DFT-r2SCAN gives P2TaV in C2, no. 5 (-0.5% equibiaxial strain in (001)) a computed E_gap of 0.0 eV.
PET-MAD-S 1.6 (machine-learned potential) predicts that IrO4Rh in Cmmm, no. 65 (+1% equibiaxial strain in (100)) has a volume per atom of 11 Å³ per atom.
PBEsol0 gives tetragonal lead titanate in P4mm, no. 99 (uniaxial [110] strain of +1.5%) a computed direct band gap of 4.596 eV.
DFT-PBEsol gives INi2P in Cm, no. 8 (+3.6% equibiaxial strain in (001)) a density of states within about 0.2 eV of the Fermi energy of 0.699 states/eV per atom.
DFT-r2SCAN predicts that Ru3Si2Th in P6/mmm, no. 191 (+3% (11-20) biaxial strain, out-of-plane dimension fixed) has a mean nearest-neighbour distance of 2.602 angstrom, a minimum first-shell coordination distance d_min of Th of 3.286 angstrom and a first-shell Th bond distance (max.) of 3.667 angstrom.
DFT-r2SCAN predicts that HfO6RuSr2 in P4/mmm, no. 123 (under 5 GPa pressure) has a net spin moment of 0.2 Bohr magnetons per atom.
PET-OMat-S (machine-learned potential) gives HgIn2Te4 in Aem2, no. 39 a formation enthalpy of -0.3 eV/atom.
AM05 gives Co2NiRu2Si10 in Cm, no. 8 (remark: doubtful: it includes the strain energy of another functional's geometry) a formation enthalpy of -0.5 eV/atom.